PBE predicts that rhombohedral Mn2BiAsO6 in R3 (at the lattice parameters of BiMn2SbO6) has a calculated band gap of 0.00 eV.
PBE+D3(BJ) gives trigonal ZrTaSe4 in P-3m1 a calculated band gap of 0.00 eV.
PBE gives rhombohedral In2PBi in R3m (-2.4% axial strain in the [11-20] direction) a calculated band gap of 0.00 eV.
PBE predicts that ZrNbN2 in P4/mmm (-0.75% uniaxial strain along [100]) has a calculated band gap of 0.00 eV.
HSE06@PBE predicts that a sheet of HfSnS4 has a calculated band gap of 1.21 eV.
revPBE predicts that SrPbAsBr in Pmm2 (on the lattice of SrPbAsI) has a calculated band gap of 0.28 eV.
LAK gives tetragonal CdGeS2 in I4/mcm a calculated band gap of 0.00 eV.
r²SCAN0 gives monoclinic Ga2YBN4 in Pm a calculated band gap of 3.13 eV.
PBE+D3(BJ) predicts that hexagonal LiK5Se3 in P-62m (at a pressure of 2 GPa) has a calculated band gap of 1.47 eV.
PBE predicts that orthorhombic YLaO3 in Pnma has a calculated band gap of 4.41 eV.
HSE06@PBE predicts that rock-salt RbCl in Fm-3m has a calculated band gap of 6.24 eV. In the lab, RbCl (Fm-3m) shows a band gap of 8.3 eV.
HSE06@PBE gives orthorhombic Ge2NCl in Pmn21 a calculated band gap of 1.26 eV.
revPBE predicts that Pb3ZrTi2O9 in Pmm2 (-3% biaxial strain in the (010) plane) has a calculated band gap of 1.98 eV.
GFN1-xTB (tight binding) predicts that hexagonal MoTi3S8 in P-6m2 (+2.4% axial strain in the [11-20] direction) has a calculated band gap of 0.00 eV.
PBE predicts that trigonal VTiI6 in P-31m has a calculated band gap of 0.00 eV.
HSE06 gives rhombohedral AlFeBi2O6 in R3 (remark: doubtful: the step to a band edge, which was taken from another method's bands, may not hold here) a calculated band gap of 3.21 eV.